DFT results

Calculations on Ga2Al2P3As in No. 156 with PET-OMAD-S (machine-learned potential) yield an atomic volume of 21 Å³ per atom.

With HSE, we obtain for the point defect Ag_Nb (site 3 of 3) in BaNb7O9 (barium niobium oxide) in No. 123 (doped with 7.14% silver) a density of electronic states g(E) within roughly 0.4 eV on either side of the Fermi level of 0.192 states/eV per atom.

Calculations on Mg3ZnN (magnesium zinc nitride) in No. 221 with HSE yield a density of electronic states g(E) within roughly 0.4 eV on either side of the Fermi level of 0.258 states/eV per atom, a polycrystalline shear modulus in the Voigt-Reuss-Hill approximation of 50.49 GPa, an E_Hill of 123.8 GPa, an elastic tensor component C11 of 127.7 GPa, an elastic tensor component C12 of 48.96 GPa and an elastic tensor component C44 of 59.63 GPa.

With PET-MAD-S 1.6 (machine-learned potential), we obtain for a (110) slab of Sc4RuAg3 intermetallic in No. 123 (slab thickness = 6.9 Å) a surface energy σ of 1.4 J m-2.

Calculations on CuNiZn2Si in P2/m with r2SCAN+rVV10 yield an atomic volume of 13 Å³ per atom.

Calculations on Cd4La3GdPd8 in R-3m with MACE-MPA-0 (machine-learned potential) yield a polycrystalline shear modulus in the Voigt-Reuss-Hill approximation of 25.01 GPa, an E_Hill of 66.46 GPa, an elastic tensor component C11 of 112.7 GPa, an elastic tensor component C12 of 56.48 GPa, an elastic tensor component C13 of 44.42 GPa and an elastic tensor component C33 of 79.59 GPa.

With r²SCAN, we obtain for the point defect Al_Nb in NbIr intermetallic in No. 123 (doped with 25% aluminum) a density of electronic states g(E) within roughly 0.4 eV on either side of the Fermi level of 0.634 states/eV per atom.

With r²SCAN, we obtain for Zn2AlIn2MnS8 in No. 12 an atomic volume of 20 Å³ per atom.

With optB88-vdW, we obtain for a (11-20) slab of WCo intermetallic in No. 166 (slab thickness = 4.0 Å) a work function φ of 3.7 eV.

Calculations on SnGeSe2S in No. 4 with LDA (remark: doubtful: it includes the strain energy of another functional's geometry) yield a mixing energy relative to SnGeSe3 and SnGeS3 in the P21/c structure of 7.809 meV/atom.

With PBEsol+DMFT, we obtain for a neutral Mn vacancy in MnPdP in P4/nmm (24-atom cell) a long-time d-shell moment in the paramagnet (maximum over sites) of 1.840 μB and a maximum instantaneous local moment of a d shell of 2.542 μB.

Calculations on W2Ru5Cu in Amm2 with HSE yield an atomic volume of 14 Å³ per atom.